| crystal | space group | system | functional | remark | result |
|---|---|---|---|---|---|
| Sn2Ge2RuP4 | P1, No. 1 | - | DFT-r2SCAN | - | cell volume per atom 20.1 Å³ per atom |
| CoSnSi | P21/m | - | DFT-PBEsol | - | cell volume per atom 15.5 Å³ per atom |
| In3GaAsSb3 | R3m, No. 160 | - | DFT-PBEsol | - | cell volume per atom 31.5 Å³ per atom |
| Mg2Zn2STe3 | Pmm2 | - | DFT-r2SCAN | without LO-TO splitting | highest phonon wavenumber at q = 0 (without LO–TO splitting) 339 cm⁻¹ |
| Zr2VGa3 | R-3m, No. 166 | - | PET-OMat-S (machine-learned potential) | without LO-TO splitting | highest phonon wavenumber at q = 0 (without LO–TO splitting) 345 cm⁻¹ |
| NaLiAg2HfS4 | P-42m, No. 111 | - | DFT-HSE06 | doubtful: it includes the strain energy of another functional's geometry | mixing energy relative to NaAg3HfS4 and NaLi3HfS4 in the P-43m structure -8.000 meV per atom |
| Ga5AlN6 | Cmmm, No. 65 | biaxially strained by +2% in the (001) plane, cell otherwise fixed | DFT-PBEsol | - | theoretical band gap 0.46 eV |
| Ir3Mg | Cmmm, No. 65 | - | HSE12 | - | cell volume per atom 14.2 Å³ per atom |